Calculated properties

amorphous oxide of Ga and Zn in the atomic ratio 5:1, Ga atom (bonded to 4 O; to 5 O without the defect; 2.34 Å from the defect) at an O vacancy (charge +2; the missing O was bonded to 4 Ga; nearest metals Ga at 2.0 Å, Ga at 2.1 Å, Ga at 2.3 Å, Ga at 2.4 Å and Ga at 3.6 Å) by HSE06 on r2SCAN geometries (remark: such values missed their lab check; a learned potential made the glass; the sign means little, as η is near 1) => C_Q(⁷¹Ga) -9.5 MHz